AlMe2Cl adsorbed on α-cristobalite SiO2(101) with 4.9 NH2 per nm² (undissociated, 0.61 molecules/nm²) was studied in HSE06-D3//r2SCAN+rVV10 (remark: not checked against measurements; the surface is metastable, as it has a lower form), where its binding energy relative to ½ (Me2AlCl)2 in the gas phase (negative = more stable than the free molecule) equals -1.15 eV.